DFT results

ZnAuMg6 (#139) | MACE-MPA-0 (machine-learned potential) | single-crystal elastic constant C44: 31.20 GPa | Hill-averaged Poisson ratio: 0.323 | longitudinal sound velocity vl (polycrystalline): 4.004 km/s | polycrystalline transverse sound velocity: 2.047 km/s | elastic-constant Debye temperature TD: 250.0 K
MgScS2 (R-3m) | PET-MAD-S 1.6 (machine-learned potential) | single-crystal elastic constant C44: 64.50 GPa | Hill-averaged Poisson ratio: 0.263 | longitudinal sound velocity vl (polycrystalline): 7.248 km/s | polycrystalline transverse sound velocity: 4.110 km/s | elastic-constant Debye temperature TD: 521.8 K
HfFr4Te4 (#121) | PET-MAD-S 1.6+D3(BJ) (machine-learned potential) | single-crystal elastic constant C44: 0.36 GPa | Hill-averaged Poisson ratio: 0.405 | longitudinal sound velocity vl (polycrystalline): 1.610 km/s | polycrystalline transverse sound velocity: 0.644 km/s | elastic-constant Debye temperature TD: 58.50 K
ordered Nb2BSn0.5Ge0.5 (#187) | PET-OMat-S (machine-learned potential) | single-crystal elastic constant C44: 132.1 GPa | Hill-averaged Poisson ratio: 0.252 | longitudinal sound velocity vl (polycrystalline): 6.025 km/s | polycrystalline transverse sound velocity: 3.469 km/s | elastic-constant Debye temperature TD: 456.2 K
silver aluminum telluride (#115) | GGA-PBEsol | single-crystal elastic constant C44: 21.46 GPa | Hill-averaged Poisson ratio: 0.354 | longitudinal sound velocity vl (polycrystalline): 3.651 km/s | polycrystalline transverse sound velocity: 1.738 km/s | elastic-constant Debye temperature TD: 187.4 K
BiSn3Cu2Au2 (#156) | PET-MAD-S 1.6 (machine-learned potential) | single-crystal elastic constant C44: 27.83 GPa | Hill-averaged Poisson ratio: 0.353 | longitudinal sound velocity vl (polycrystalline): 3.357 km/s | polycrystalline transverse sound velocity: 1.599 km/s | elastic-constant Debye temperature TD: 192.9 K
Sc4SnC2Se (P-6m2) | PET-MAD-S 1.6 (machine-learned potential) | single-crystal elastic constant C44: 61.90 GPa | Hill-averaged Poisson ratio: 0.199 | longitudinal sound velocity vl (polycrystalline): 6.157 km/s | polycrystalline transverse sound velocity: 3.776 km/s | elastic-constant Debye temperature TD: 479.6 K
Pt4Mo (#87) | PET-OMat-S (machine-learned potential) | single-crystal elastic constant C44: 136.6 GPa | Hill-averaged Poisson ratio: 0.328 | longitudinal sound velocity vl (polycrystalline): 4.560 km/s | polycrystalline transverse sound velocity: 2.307 km/s | elastic-constant Debye temperature TD: 309.1 K
Cd2SPo (I-42d) | PET-MAD-S 1.6 (machine-learned potential) | single-crystal elastic constant C44: 19.12 GPa | Hill-averaged Poisson ratio: 0.365 | longitudinal sound velocity vl (polycrystalline): 3.194 km/s | polycrystalline transverse sound velocity: 1.472 km/s | elastic-constant Debye temperature TD: 157.0 K
YNa2KCl6 (#148) | GGA-PBEsol | single-crystal elastic constant C44: 10.32 GPa | Γ-point frequency of the computational cell's topmost phonon branch: 266.0 1/cm | mixing energy relative to K3YCl6 and Na3YCl6 in the R-3 structure: 6.112 meV atom⁻¹ | Hill-averaged Poisson ratio: 0.314 | longitudinal sound velocity vl (polycrystalline): 3.706 km/s | polycrystalline transverse sound velocity: 1.928 km/s
Co8Ti (#139) | EAM (force field) | single-crystal elastic constant C44: 91.82 GPa | Γ-point frequency of the computational cell's topmost phonon branch: 310.2 1/cm | Hill-averaged Poisson ratio: 0.345 | longitudinal sound velocity vl (polycrystalline): 5.464 km/s | polycrystalline transverse sound velocity: 2.656 km/s | elastic-constant Debye temperature TD: 390.1 K
CrMoW2C4 (#189) | PET-OMat-S (machine-learned potential) | single-crystal elastic constant C44: 242.4 GPa | Γ-point frequency of the computational cell's topmost phonon branch: 725.0 1/cm | Hill-averaged Poisson ratio: 0.234 | longitudinal sound velocity vl (polycrystalline): 7.421 km/s | polycrystalline transverse sound velocity: 4.375 km/s | elastic-constant Debye temperature TD: 669.0 K
Ga2Pt2Ba (#129) | MACE-MPA-0 (machine-learned potential) | single-crystal elastic constant C44: 28.86 GPa | Hill-averaged Poisson ratio: 0.402 | longitudinal sound velocity vl (polycrystalline): 3.106 km/s | polycrystalline transverse sound velocity: 1.259 km/s | elastic-constant Debye temperature TD: 152.3 K
LaBaPSe (#160) | MACE-MPA-0 (machine-learned potential) | single-crystal elastic constant C44: 36.39 GPa | Hill-averaged Poisson ratio: 0.257 | longitudinal sound velocity vl (polycrystalline): 4.364 km/s | polycrystalline transverse sound velocity: 2.497 km/s | elastic-constant Debye temperature TD: 259.4 K
CuNiWTi (#99) | HSE (remark: doubtful) | single-crystal elastic constant C44: 111.3 GPa | Hill-averaged Poisson ratio: 0.324
HfTi2Mn8Zn (P3m1) | PET-OMat-S (machine-learned potential) | single-crystal elastic constant C44: 59.65 GPa | Hill-averaged Poisson ratio: 0.343
Pd3Sc2Mg (#123) | MACE-MPA-0 (machine-learned potential) | single-crystal elastic constant C44: 44.05 GPa | Hill-averaged Poisson ratio: 0.338 | longitudinal sound velocity vl (polycrystalline): 4.498 km/s | polycrystalline transverse sound velocity: 2.225 km/s | elastic-constant Debye temperature TD: 286.2 K
MgLaNi2P2 (P-3m1) | PET-OMat-S (machine-learned potential) | single-crystal elastic constant C44: 63.90 GPa | Hill-averaged Poisson ratio: 0.277 | longitudinal sound velocity vl (polycrystalline): 5.608 km/s | polycrystalline transverse sound velocity: 3.114 km/s | elastic-constant Debye temperature TD: 409.2 K
La2GaTe (R-3m) | MACE-MPA-0 (machine-learned potential) | single-crystal elastic constant C44: 34.86 GPa | Hill-averaged Poisson ratio: 0.317 | longitudinal sound velocity vl (polycrystalline): 3.377 km/s | polycrystalline transverse sound velocity: 1.747 km/s | elastic-constant Debye temperature TD: 181.9 K
Cu2TeCl6 (#148) | SevenNet-0+D3(BJ) (machine-learned potential) | single-crystal elastic constant C44: 6.39 GPa | Hill-averaged Poisson ratio: 0.324
Ba4CuZn (P4/mmm) | PET-OMat-S (machine-learned potential) | single-crystal elastic constant C44: 7.00 GPa | Hill-averaged Poisson ratio: 0.245 | longitudinal sound velocity vl (polycrystalline): 2.417 km/s | polycrystalline transverse sound velocity: 1.404 km/s | elastic-constant Debye temperature TD: 133.5 K
Nb2TiGe2 (#127) | PET-OMAD-S (machine-learned potential) | single-crystal elastic constant C44: 107.6 GPa | Hill-averaged Poisson ratio: 0.259 | longitudinal sound velocity vl (polycrystalline): 5.984 km/s | polycrystalline transverse sound velocity: 3.413 km/s | elastic-constant Debye temperature TD: 447.2 K
In5Te2SeS2 (R-3m) | GGA-PBEsol | single-crystal elastic constant C44: 17.55 GPa | Hill-averaged Poisson ratio: 0.366 | longitudinal sound velocity vl (polycrystalline): 3.358 km/s | polycrystalline transverse sound velocity: 1.543 km/s | elastic-constant Debye temperature TD: 176.5 K
Ba3YHf2O9 (P-3m1) | HSE12s | single-crystal elastic constant C44: 96.20 GPa | Hill-averaged Poisson ratio: 0.265